DFT results

With optB88-vdW//rev-vdW-DF2, we obtain for the reaction ScBr3* + Si* → ScBr2* + SiBr* on Sc/Si-terminated ScSi(010) (axes c < a < b) (remark: this method puts whole depositions too far uphill; an adsorbate has partly split) a ΔE_rxn (species adsorbed separately) of 1.63 eV.
Calculations on a shorted capacitor of polar (Pca21) Hf0.5Zr0.5O2 (001) between Ti-ended TiN(111) electrodes (8 cation planes thick, ordered alloy, rock-salt TiN strained to fit the film, abrupt single-domain model, polarization counted from cubic fluorite, with 1/2 O removed for each outermost cation at its top interface, polarized away from the top interface) with RPBE on r2SCAN+rVV10 geometries (remark: not checked against measurements; the film became distorted at an interface) yield an E⊥ in the film (normal to the film plane, negative if opposing P) of -3.6 MV/cm.
With r2SCAN meta-GGA, we obtain for the (Mg_Si–C_Si) defect complex in β-trisilicon tetranitride (space group P6₃/m) (in its lowest form at each charge) (remark: not checked against measurements) a lowest principal value of the force dipole tensor at defect charge q = 0 (positive when it dilates the crystal) of -10.7 eV, an intermediate eigenvalue of the elastic dipole tensor in charge state 0 (positive for lattice expansion) of -1.1 eV and a P1 in the 0 charge state (elastic dipole principal values ordered P1 ≥ P2 ≥ P3, positive for dilatation of the crystal) of 21.0 eV.
Calculations on the (V_O–Ta_Zr) defect complex in m-zirconium(IV) oxide (charge 0, spin 1/2, on the O site with 4 Zr at a mean 2.21 Å, about C1 symmetry, nucleus: Zr with 7 O at 2.04 to 2.27 Å, 3.58 Å from the atom with the most spin) with DD-PBE0 on HSE06 geometries (remark: hardly checked against measurements for such a metal; the isotropic part lacks core polarization) yield an axial hyperfine parameter b of ⁹¹Zr (defined by A∥ = a + 2b) of 0.45 MHz.
Calculations on amorphous Ta54N36O10 (melt-quenched) with LDA on PBEsol geometries (remark: a learned potential made the glass) yield a DOS at EF of 0.38 states/(eV atom).
Calculations on the (P_C–Mg_Si) defect complex in 4H-carborundum (4H polytype, charge +2, spin 3/2, on the quasi-cubic site of C and the quasi-cubic site of Si, about C3v symmetry, nucleus: Si with 4 C at 1.85 to 1.93 Å, 1.89 Å from the atom with the most spin, mean of 3 alike) with HSE06 hybrid DFT yield a Voronoi spin population of the atom of 0.013 electrons, a local s-channel spin population (PAW-sphere projection) of -0.003 electrons, an atomic p spin population ρp (PAW sphere) of -0.001 electrons and an integrated d spin density inside the atomic PAW sphere of 0.011 electrons.
With r2SCAN on r2SCAN+rVV10 geometries, we obtain for an N atom (in C8H24N4Ta; bonded to 2 C and Ta; N-C 1.45 Å, N-Ta 2.00 Å; one of 2 alike) of reacted Ta(NMe2)5 (split into C8H24FN4Ta (with F from the slab, with no bond to the surface) and C2H6N (on Si)) on F/Si(100)-(2×1) (1 ML, one F per dimer atom) (coverage 0.85 per nm²) (remark: other products may be lower) a Bader effective charge of nitrogen in the ground state of -1.26 e, a Q_Bader of N (final state, incl. core-hole charge) of -1.19 e, an increase in the adsorbate's Bader electron population with the core hole (an overestimate of the charge transfer) of 0.13 and an initial-state N 1s CLS range over like atoms (max − min) of 0.17 eV.
With LAK on r2SCAN geometries, we obtain for amorphous In-Zn oxide (In:Zn = 5:1) (defect-free) (remark: such values missed their lab check; a learned potential made the glass) a site-averaged absolute NQCC (C_Q) of O-17, mean across 7 quenched structures of 2.74 MHz, a ¹⁷O ⟨abs(C_Q)⟩ (min over 7 quenched cells) of 2.65 MHz, a maximum over 7 quenched structures of the average absolute quadrupolar coupling C_Q for ¹⁷O of 2.82 MHz, a 1σ dispersion of the mean absolute C_Q(¹⁷O) over 7 quenched samples of 0.07 MHz, an average absolute ⁶⁷Zn quadrupole coupling constant C_Q over 7 quenched models of 21.0 MHz and a mean size of the quadrupole coupling C_Q of ⁶⁷Zn, lowest of 7 quenched samples of 18.5 MHz.